Simulation summary

- Sr2Ca2In2N (I4_1/amd): DFT-r2SCAN absolute value of the nuclear quadrupole coupling constant of calcium 8.39 MHz, highest pure quadrupole resonance frequency of calcium 1.80 MHz, EFG tensor eigenvalue V_zz for In -7.15 ×10²¹ V/m², quadrupole asymmetry parameter for indium 0.23, absolute value of the nuclear quadrupole coupling constant of indium 133 MHz, highest pure quadrupole resonance frequency of indium 22.1 MHz
- HfZr3Se8 (R-3m): r²SCAN+rVV10 m* of holes parallel to the (001) plane 0.29 m_e, m*_h,∥c 1.4 m_e
- Sr2BiOsO6 (C2/m): DFT-r2SCAN first-neighbor distance r(Os–O) 1.97 Å, first-neighbor distance r(Bi–O) 2.31 Å, first-neighbor distance r(Sr–O) 2.51 Å
- HfRu5Al4 (P4/mmm): DFT-r2SCAN real part of the dielectric constant at a wavelength of 633 nm 2.9, imaginary part of the relative permittivity at 633 nm 7.2